formula, symmetry, system, method, remark, result
ordered Hf₀.₅Zr₀.₅O₂, "Pc, monoclinic", "Si-Sr pair (Si_Hf–Sr_Hf), polar orthorhombic phase, Hf and Zr in alternate (001) planes, charge -1, spin 1/2, about C1 symmetry, nucleus: Sr with 8 O at 2.35 to 2.93 Å, part of the defect, 4.54 Å from the atom with the most spin", PBEsol on HSE06 geometries, "this charge is never the stable one; the sign means little, as η is near 1", ⁸⁷Sr quadrupolar coupling constant CQ -65.1 MHz
O vacancy near the amorphous La₂O₃/amorphous HfO₂ interface, -, "site with 3 Hf and 1 La neighbors in amorphous HfO₂, 1.2 Å away from interface 2", r2SCAN, one site in one model; shallow levels aren't counted; a lower structure may be missing, thermodynamically stable charge state with EF at the valence band maximum of amorphous La₂O₃ 2 e; stable charge state at the CBM of amorphous La₂O₃ 0.00 e
ZnInGaO₄, "R3m, rhombohedral", "vanadium-for-Zn substitution, modeled as ordered, net defect charge +1 e, N↑ − N↓ = 2", r2SCAN, -, V off-centering distance d_off 0.13 Å
AlN, -, "Be-Mg pair (Be_Al–Mg_Al), charge -1, spin 1/2, about Cs symmetry, nucleus: N with 1 Be at 1.85 Å and 3 Al at 1.87 to 1.88 Å, 2.77 Å from the atom with the most spin", DD-PBE0 on HSE06 geometries, -, ¹⁴N isotropic hyperfine coupling constant 13.0 MHz; dipolar hyperfine coupling T of ¹⁴N (A∥ = A_iso + 2T) 6.58 MHz; quadrupolar coupling constant CQ for nitrogen-14 1.06 MHz; atomic spin population (Voronoi partitioning) 0.125 electrons